Calculated properties

CF3COOH on Si(100)-(2×1) with each dimer atom capped by a single H, coverage 0.85 per nm², intact | r2SCAN+rVV10 (remark: not checked against measurements; at best metastable, as a reacted form is lower in r2SCAN+rVV10) | adsorption energy (negative if bound) -0.34 eV
butanal adsorbed on bare θ-TaN(0001), ending in Ta, coverage 1.12 per nm², intact | vdW-DF2 (remark: the same calculation in r2SCAN+rVV10 missed its lab check; the surface is metastable, as it has a lower form) | adsorption energy (negative if bound) -2.38 eV
BF3 adsorbed on a bare anatase TiO2(101) slab, coverage 0.86 per nm², intact | ωB97M-V//r2SCAN+rVV10 (remark: not checked against measurements) | adsorption energy (negative if bound) -1.11 eV
HBr adsorbed on amorphous Al2O3 with 7.2 F per nm², coverage 0.90 per nm², intact | RPBE-D3//r2SCAN+rVV10 (remark: not checked against measurements; one small patch, and a learned potential made the glass; the surface is metastable, as it has a lower form; a bond of the surface opens) | adsorption energy (negative if bound) -0.59 eV
EtOH adsorbed on Ir(111), with a quarter layer of O in fcc hollows (2×2), coverage 0.98 per nm², intact | rev-vdW-DF2 (remark: not checked against measurements) | adsorption energy (negative if bound) -0.94 eV
GeH4 adsorbate on an unpassivated Si0.5Ge0.5(100) substrate, p(2×2) buckled-dimer reconstruction, coverage 0.82 per nm², intact | HSE06-D3//r2SCAN+rVV10 (remark: the same calculation in r2SCAN+rVV10 missed its lab check; one random arrangement of the alloy) | adsorption energy (negative if bound) -0.60 eV
SiHMe3 adsorbed on bare α-quartz SiO2(0001), closed by siloxane bridges, coverage 0.70 per nm², intact | r2SCAN+rVV10 (remark: not checked against measurements) | adsorption energy (negative if bound) -0.29 eV
CH3N(CH3)CH2CH2NCH2(ads) on CoSi2(111) with Si termination | optB88-vdW//rev-vdW-DF2 (remark: the same calculation in rev-vdW-DF2 missed its lab check) | adsorption energy (negative if bound) -2.05 eV | formation energy (against CH4(g), NH3(g) and H2(g)) 4.07 eV
CoCp2 adsorbed on TiN(111), with a full layer of O in the places of the next N, coverage 1.08 per nm², intact | vdW-DF2 (remark: not checked against measurements; an idealized termination) | adsorption energy (negative if bound) -1.42 eV
EtSH adsorbed on chlorinated monoclinic HfO2(-111), with 2.3 terminal Cl and 6.9 bridging Cl per nm², coverage 0.76 per nm², intact | RPA@PBEsol//r2SCAN+rVV10 (remark: not checked against measurements) | adsorption energy (negative if bound) -0.31 eV
CoCl2 adsorbate on Co(0001) | rev-vdW-DF2 (remark: this method missed its lab check) | adsorption energy (negative if bound) -3.39 eV | formation energy (against Co(s), HCl(g) and H2(g)) -1.89 eV
Si-terminated C49-TiSi2(021) slab (cell edges a < c < b) with adsorbed SiH2Cl2 | optB88-vdW//rev-vdW-DF2 (remark: the same calculation in rev-vdW-DF2 missed its lab check; some starts fell apart, so it may be short-lived) | adsorption energy (negative if bound) -0.41 eV | formation energy (against HCl(g), SiH4(g) and H2(g)) -2.06 eV
SiMe3(NMe2) adsorbed on fluorinated bixbyite Y2O3(111), with 3.1 bridging F per nm², coverage 0.52 per nm², intact | rev-vdW-DF2//r2SCAN+rVV10 (remark: not checked against measurements) | adsorption energy (negative if bound) -1.01 eV
CN on clean Cu(111), coverage 1.14 per nm², intact | rev-vdW-DF2 (remark: the same calculation in r2SCAN+rVV10 missed its lab check) | adsorption energy (negative if bound) -3.77 eV
EtSH adsorbed on amorphous Si3N4 with 4.3 NH2 and 4.3 NH per nm², coverage 0.86 per nm², intact | r2SCAN+rVV10 (remark: not checked against measurements; one small patch, and a learned potential made the glass; the surface is metastable, as it has a lower form) | adsorption energy (negative if bound) -0.67 eV
AlMe2Cl adsorbed on bare bixbyite In2O3(111), coverage 0.56 per nm², intact | RPBE-D3//r2SCAN+rVV10 (remark: not checked against measurements; counts from the monomer, though the vapour can be largely dimers) | adsorption energy (negative if bound) -2.50 eV
SiO(ads) on RuAl(100) with Al termination | r2SCAN+rVV10//rev-vdW-DF2 (remark: the same calculation in rev-vdW-DF2 missed its lab check) | adsorption energy (negative if bound) -2.68 eV | formation energy (against H2O(g), SiH4(g) and H2(g)) -0.92 eV
HfCl4 adsorbed on fluorinated β-Ga2O3(010), with 2.9 terminal F and 8.7 bridging F per nm², coverage 0.73 per nm², intact | r2SCAN+rVV10 (remark: not checked against measurements; the surface is metastable, as it has a lower form; at best metastable, as a reacted form is lower in r2SCAN+rVV10; a bond of the surface opens) | adsorption energy (negative if bound) -2.27 eV
SiF3CH3 adsorbate on Ru(0001) | rev-vdW-DF2 (remark: this method missed its lab check) | adsorption energy (negative if bound) -0.29 eV | formation energy (against CH4(g), SiH4(g), HF(g) and H2(g)) -4.16 eV
Al/Sc-terminated Al3Sc(111) with adsorbed CO | optB88-vdW//rev-vdW-DF2 (remark: the same calculation in rev-vdW-DF2 missed its lab check; some starts fell apart, so it may be short-lived) | adsorption energy (negative if bound) -1.17 eV | formation energy (against CH4(g), H2O(g) and H2(g)) 1.46 eV
AlN(0001) with NH2 on three of every four top Al atoms and NH3 on the fourth, with adsorbed OH, coverage 1.00 per nm², intact | r2SCAN+rVV10 (remark: not checked against measurements; the slab has an unscreened polarization field) | adsorption energy (negative if bound) -0.77 eV
HfI4 on a (2×1)-O overlayer at threefold hollows on Mo(110), θ_O = 1/2 ML, coverage 0.89 per nm², intact | vdW-DF2 (remark: not checked against measurements) | adsorption energy (negative if bound) -2.17 eV
atomic O adsorbed on GaN(0001), with three F for every four top Ga atoms, coverage 0.95 per nm² | HSE06-D3//r2SCAN+rVV10 (remark: not checked against measurements; the slab has an unscreened polarization field; a bond of the surface opens) | adsorption energy (negative if bound) -2.55 eV | adsorption energy (against half a free O2 molecule) 0.16 eV
cyclo-CH2CH2CH2CHCH adsorption structure on NiAl(110) with Al/Ni surface termination | optB88-vdW//rev-vdW-DF2 (remark: the same calculation in rev-vdW-DF2 missed its lab check) | adsorption energy (negative if bound) -0.60 eV | formation energy (against CH4(g) and H2(g)) 4.21 eV